Computed values

molybdenum monocarbide in P-6m2, no. 187, F at a vacancy trap on the C sublattice, F coordinated by 6 Mo and 8 C, vacancy formation energy included, F referenced to F2 gas and removed C to elemental C / PBEsol on rescaled r2SCAN geometries (remark: not checked against measurements) / solution energy (without zero-point energy) -0.23 eV / solution energy (with zero-point energy from r2SCAN) -0.20 eV
zirconium monocarbide in Fm-3m, no. 225, Zr-site Co / DFT (r2SCAN) (remark: not checked against measurements) / solution energy (against bulk Co and bulk Zr) 6.01 eV